{"compound": "amorphous indium germanium oxide (In:Ge = 5:1 in atomic ratio) with interstitial hydrogen", "system": "155-atom sample no. 3, Fermi level at the conduction band minimum, against ½H2", "method": "r2SCAN", "remark": "a learned potential made the glass; the activation energy is too high, to judge by measurements on In-Ga-Zn oxides", "E_f + Em (lowest formation energy, long-range migration barrier), q = +1 [eV]": -0.18}
{"compound": "amorphous indium magnesium oxide (In:Mg = 5:1 in atomic ratio) with interstitial hydrogen", "system": "mean over samples, Fermi level at the conduction band minimum, against ½H2", "method": "DD-PBE0", "remark": "a learned potential made the glass; the activation energy is too high, to judge by measurements on In-Ga-Zn oxides", "E_f + Em (lowest formation energy, long-range migration barrier), q = +1 [eV]": 0.17}